Relaxed structures from a DFT study of the reaction Mn* + NbF5(g) → [1 Nb in Mn's place, with 3 F adsorbed]* + MnF2(g) at a top Mn atom (originally bonded to 5 O) on bare MnO(100)

They can include metastable forms and reference structures, such as a clean host or a free molecule. Learned potentials proposed many of the starting structures, and made any amorphous part.

A slab (3 F, 55 Mn, 1 Nb and 56 O atoms, net moment 5 μB), relaxed in r2SCAN+rVV10 with the first 28 atoms held:
115
Lattice="11.2559 0 0 -4.0993 12.0233 0 0 0 27.5" pbc="T T F"
Mn 9.128 0.386 6.017
O 6.982 0.799 6
Mn 4.816 1.245 6.017
O 2.669 1.659 6.001
Mn 0.503 2.103 6.017
O 9.612 2.517 6
Mn 7.446 2.962 6.017
O 5.299 3.377 6.001
Mn 3.133 3.821 6.017
O 0.987 4.235 6
Mn -1.179 4.68 6.017
O 7.929 5.094 6.001
Mn 5.764 5.538 6.017
O 3.617 5.953 6
Mn 1.45 6.398 6.017
O -0.696 6.812 6.001
Mn 8.394 7.256 6.017
O 6.247 7.67 6
Mn 4.081 8.115 6.016
O 1.934 8.53 6.001
Mn -0.232 8.974 6.017
O -2.378 9.388 6
Mn 6.711 9.833 6.017
O 4.565 10.247 6.001
Mn 2.399 10.691 6.017
O 0.252 11.105 6
Mn -1.914 11.551 6.016
O -4.061 11.965 6.001
O 9.171 0.321 8.185
Mn 7.015 0.769 8.184
O 4.851 1.177 8.185
Mn 2.699 1.607 8.167
O 0.53 2.025 8.175
Mn 9.627 2.479 8.184
O 7.486 2.893 8.198
Mn 5.347 3.324 8.188
O 3.172 3.746 8.183
Mn 1.015 4.178 8.169
O -1.118 4.634 8.192
Mn 7.962 5.028 8.169
O 5.798 5.476 8.193
Mn 3.668 5.896 8.179
O 1.476 6.336 8.168
Mn -0.672 6.762 8.167
O 8.458 7.202 8.202
Mn 6.291 7.596 8.189
O 4.147 8.039 8.189
Mn 1.987 8.483 8.173
O -0.184 8.893 8.187
Mn -2.35 9.327 8.183
O 6.753 9.744 8.191
Mn 4.603 10.189 8.172
O 2.447 10.641 8.179
Mn 0.292 11.055 8.164
O -1.87 11.479 8.173
Mn -4.036 11.897 8.17
Mn 0.548 1.974 10.344
O 8.03 5.023 10.295
Mn 1.551 6.272 10.316
O 2.043 8.462 10.337
Mn -1.847 11.428 10.34
Mn 9.181 0.269 10.363
O 7.054 0.738 10.393
Mn 4.896 1.134 10.376
O 2.695 1.537 10.368
O 9.673 2.433 10.389
O 5.336 3.243 10.402
Mn 3.207 3.7 10.354
O 1.017 4.11 10.354
Mn -1.16 4.564 10.405
Mn 5.903 5.355 10.441
O 3.637 5.843 10.352
Mn 8.445 7.083 10.421
Mn 4.195 7.975 10.383
Mn -0.142 8.87 10.352
O -2.296 9.295 10.371
Mn 6.777 9.667 10.391
O 4.64 10.138 10.357
Mn 2.488 10.601 10.366
O 0.315 11.002 10.362
O -4.007 11.842 10.365
Mn 7.501 2.933 10.492
O -0.541 6.732 10.524
O 6.349 7.538 10.474
O 9.207 0.155 12.54
O 4.867 1.024 12.538
Mn 2.675 1.407 12.519
O 3.048 3.573 12.547
Mn 1.087 3.946 12.507
O 5.585 5.3 12.473
Mn 3.631 5.802 12.531
O 1.544 6.394 12.501
O -2.295 7.335 12.491
Mn 2.153 8.467 12.52
O 0.033 8.764 12.527
Mn -2.349 9.379 12.549
Mn 4.689 10.092 12.54
O 2.515 10.586 12.543
Mn 0.39 10.943 12.525
Mn 7.242 11.765 12.526
Mn 7.05 0.674 12.575
O 0.488 1.872 12.557
Mn 9.693 2.216 12.564
O 7.764 2.78 12.62
O -0.763 4.841 12.567
O 4.199 7.996 12.569
O 6.81 9.663 12.572
O -1.806 11.367 12.562
Mn 5.07 3.106 12.716
Nb -0.526 6.732 12.743
Mn 6.258 7.425 12.74
Mn 7.29 4.542 13.536
F 7.196 6.384 14.251
F 5.885 3.445 14.526
F -0.401 6.809 14.621

A slab (3 F, 55 Mn, 1 Nb and 56 O atoms, net moment 5 μB), relaxed in r2SCAN+rVV10 with the first 28 atoms held:
115
Lattice="11.2559 0 0 -4.0993 12.0233 0 0 0 27.5" pbc="T T F"
Mn 9.128 0.386 6.017
O 6.982 0.799 6
Mn 4.816 1.245 6.017
O 2.669 1.659 6.001
Mn 0.503 2.103 6.017
O 9.612 2.517 6
Mn 7.446 2.962 6.017
O 5.299 3.377 6.001
Mn 3.133 3.821 6.017
O 0.987 4.235 6
Mn -1.179 4.68 6.017
O 7.929 5.094 6.001
Mn 5.764 5.538 6.017
O 3.617 5.953 6
Mn 1.45 6.398 6.017
O -0.696 6.812 6.001
Mn 8.394 7.256 6.017
O 6.247 7.67 6
Mn 4.081 8.115 6.016
O 1.934 8.53 6.001
Mn -0.232 8.974 6.017
O -2.378 9.388 6
Mn 6.711 9.833 6.017
O 4.565 10.247 6.001
Mn 2.399 10.691 6.017
O 0.252 11.105 6
Mn -1.914 11.551 6.016
O -4.061 11.965 6.001
O 9.174 0.334 8.194
Mn 7.008 0.754 8.172
O 4.841 1.176 8.191
Mn 2.695 1.619 8.179
O 0.518 2.034 8.191
Mn 9.629 2.482 8.188
O 7.493 2.879 8.203
Mn 5.341 3.33 8.193
O 3.171 3.756 8.182
Mn 1.031 4.179 8.174
O -1.11 4.621 8.2
Mn 7.959 5.032 8.164
O 5.804 5.471 8.185
Mn 3.686 5.892 8.192
O 1.49 6.334 8.19
Mn -0.663 6.755 8.173
O 8.471 7.197 8.191
Mn 6.294 7.583 8.185
O 4.14 8.043 8.183
Mn 1.981 8.472 8.163
O -0.186 8.892 8.18
Mn -2.354 9.322 8.176
O 6.749 9.758 8.175
Mn 4.601 10.197 8.169
O 2.443 10.625 8.165
Mn 0.282 11.056 8.161
O -1.878 11.483 8.176
Mn -4.035 11.913 8.166
O 7.019 0.659 10.348
O 8.033 5.007 10.281
Mn 1.579 6.267 10.35
O 2.029 8.45 10.335
Mn -0.155 8.864 10.341
Mn 6.782 9.707 10.346
Mn 2.476 10.571 10.335
Mn -1.857 11.43 10.338
Mn 9.178 0.302 10.383
Mn 4.876 1.137 10.387
O 2.683 1.546 10.376
Mn 0.533 1.999 10.378
Mn 7.499 2.887 10.438
O 5.318 3.271 10.386
Mn 3.236 3.709 10.386
O 1.066 4.134 10.359
Mn -1.152 4.545 10.393
O 3.727 5.86 10.399
Mn 8.46 7.072 10.417
O 6.356 7.566 10.384
Mn 4.18 7.987 10.361
O -2.316 9.28 10.361
O 4.64 10.146 10.366
O 0.297 10.99 10.356
O -4.024 11.854 10.367
O 9.665 2.442 10.495
Mn 5.944 5.349 10.51
O -0.574 6.75 10.518
Mn 7.075 0.566 12.524
Mn 2.617 1.363 12.535
O 7.298 2.576 12.466
Mn 1.184 3.96 12.511
O -0.708 4.833 12.487
O 1.481 6.453 12.501
O 4.172 7.944 12.547
Mn 2.128 8.455 12.52
O -0.047 8.789 12.523
Mn -2.323 9.333 12.532
Mn 4.678 10.084 12.53
O 2.528 10.552 12.546
Mn 0.352 10.898 12.518
O -1.929 11.322 12.544
Mn 7.231 11.772 12.528
O 9.261 0.185 12.571
O 4.669 0.925 12.55
O 0.595 1.922 12.574
O 3.214 3.79 12.559
O 5.996 5.594 12.62
Mn 3.839 5.804 12.572
O -2.377 7.273 12.557
Mn 6.329 7.566 12.563
O 6.766 9.596 12.56
Mn 9.631 2.291 12.745
Nb -0.538 6.689 12.735
Mn 5.135 2.92 12.76
Mn 7.37 4.384 13.544
F 9.014 3.515 14.249
F 5.766 3.614 14.543
F -0.446 6.778 14.615

A molecule (2 F and 1 Mn atoms, net moment 5 μB), relaxed in r2SCAN+rVV10:
3
pbc="F F F"
Mn 0.002 0 -0.001
F 0.081 1.469 1.003
F -0.084 -1.47 -1.002
